DFT results

Compound  Space group  Method  Average energy of the polar longitudinal-optic modes [meV]
CuCo4GaS8  F-43m  DFT-r2SCAN  35
HP-Bi<sub>2</sub>O<sub>3</sub>  P31c  DFT-r2SCAN  49
delta-GeS<sub>2</sub>  -  r2SCAN+rVV10 and r2SCAN  41
SmTaO4  P2/c  DFT-r2SCAN  70
rhombohedral SrLaAsTe  R3m  r2SCAN+rVV10 and r2SCAN  23
tetragonal ordered ZnSn<sub>0.5</sub>Si<sub>0.5</sub>N<sub>2</sub>  I-4  DFT-r2SCAN  81
trigonal YTiSbO<sub>6</sub>  P-31c  DFT-r2SCAN  73
tetragonal SrHBr  P4/nmm  DFT-r2SCAN  39
orthorhombic HoAgSe<sub>2</sub>  P2<sub>1</sub>2<sub>1</sub>2<sub>1</sub>  DFT-r2SCAN  23
trigonal Nd<sub>2</sub>O<sub>2</sub>S  P-3m1  DFT-r2SCAN  56
Mg3Si9B36C  R3m  DFT-r2SCAN  21
monoclinic Sr<sub>4</sub>AlNbO<sub>8</sub>  P2<sub>1</sub>/c  DFT-r2SCAN  52
rhombohedral ordered Mg<sub>0.5</sub>Zn<sub>0.5</sub>Se  R3m  r2SCAN+rVV10 and r2SCAN  35
C3H5NO2SZn  P212121  r2SCAN+rVV10 and r2SCAN  28
La2GeS5  P21/c  DFT-r2SCAN  31
hexagonal SrO  P6<sub>3</sub>/mmc  DFT-r2SCAN  58
beta-LiUO<sub>2</sub>(AsO<sub>4</sub>)  -  DFT-r2SCAN  63
cubic NaLi<sub>2</sub>Sb  Fm-3m  DFT-r2SCAN  27
monoclinic SrBiCuOSe<sub>2</sub>  P2<sub>1</sub>/m  DFT-r2SCAN  24
2H-GaSb  -  r2SCAN+rVV10 and r2SCAN  29
NiAs-type MgSe  -  DFT-r2SCAN  40
orthorhombic ZrSnO<sub>4</sub>  Cmmm  DFT-r2SCAN  78
cubic MgCo<sub>2</sub>S<sub>4</sub>  Fd-3m  DFT-r2SCAN  38
hexagonal Ca<sub>6</sub>AlN<sub>5</sub>  P6<sub>3</sub>/mcm  DFT-r2SCAN  56